{"compound": "Ag2F5", "space_group": "C2/m", "method": "HSE06", "calculated least direct gap [eV]": 1.59}
{"compound": "trigonal NbLa₂KO₆", "space_group": "P-31m, #162", "method": "r2SCAN", "calculated band gap [eV]": 3.62}